r²SCAN+U and HSE06 predicts that Ca5MnO6 (space group C2/m) has a high-frequency relative permittivity of 3.51, a vibrational part of the static dielectric constant of 13.9, an index of refraction of 1.87, an optical birefringence of 0.008, a sub-gap reflectivity R of 0.092 and an α$_e$ of 17.3 Å³ per formula unit. DFT-HSE06 predicts that Ba6TeSe2S3 (space group C2/m) has a high-frequency relative permittivity of 4.62, an index of refraction of 2.15, an optical birefringence of 0.008, a sub-gap reflectivity R of 0.133 and an α$_e$ of 55.5 Å³ per formula unit. DFT-HSE06 gives Sr$_2$AlVO$_6$ (space group #225) a high-frequency relative permittivity of 4.96, an index of refraction of 2.23, an optical birefringence of 0.000, a sub-gap reflectivity R of 0.144 and an α$_e$ of 14.8 Å³ per formula unit. DFT-r2SCAN gives orthorhombic Zr$_2$WO$_4$(PO$_4$)$_2$ a high-frequency relative permittivity of 3.04, a vibrational part of the static dielectric constant of 5.73, an index of refraction of 1.74, an optical birefringence of 0.041, a sub-gap reflectivity R of 0.073 and an α$_e$ of 26.0 Å³ per formula unit.